Calculated properties

According to HISS+SOC, Cu₉GeIn₂ (No. 123) (under biaxial strain of +2% in the (110) plane, other dimensions fixed) has a DOS within ~0.4 eV of EF of 0.252 states/eV per atom, a ΔE vs. the undeformed cell of 8.765 meV/atom and a mean in-plane normal stress in the tension-positive convention of 4.823 GPa.

According to PBEsol, HfNb₂Pd₁₅Si₃ (No. 65) (under uniaxial strain of +1.6% in the [010] direction, other dimensions fixed) has a DOS within ~0.4 eV of EF of 0.630 states/eV per atom, a ΔE vs. the undeformed cell of 3.464 meV/atom and a uniaxial stress (tension positive) of 4.526 GPa.

According to r2SCAN, B₂Fe₅Si (No. 140) (under an applied pressure of 9 GPa) has a DOS within ~0.4 eV of EF of 0.578 states/eV per atom, a spin polarization near the Fermi level of -39.69 % and a largest local spin magnetic moment μ_spin of 2.409 μB.

According to r2SCAN, BBiCu₂Se₄ (No. 40) has a DOS within ~0.4 eV of EF of 0.152 states/eV per atom.

At the HISS level, CaCu₆GdLa (No. 191) shows a DOS within ~0.4 eV of EF of 0.459 states/eV per atom, a spin polarization near the Fermi level of 7.54 % and a largest local spin magnetic moment μ_spin of 7.276 μB.

According to PBEsol, RuSiTa (No. 62) has a DOS within ~0.4 eV of EF of 0.603 states/eV per atom.

According to PBEsol, MgMo₅S₈ (No. 216) (same cell size and shape as MgMo₅Se₈) has a DOS within ~0.4 eV of EF of 0.596 states/eV per atom, a shear modulus (VRH average) of 35.61 GPa, an E_Hill of 88.95 GPa, an elastic stiffness coefficient c11 of 97.13 GPa, an elastic stiffness coefficient c12 of 40.00 GPa and an elastic stiffness coefficient c44 of 41.26 GPa.

At the BEEF-vdW level, Fe₃PdPt₂ (No. 74) (spin-unpolarized) shows a DOS within ~0.4 eV of EF of 2.089 states/eV per atom.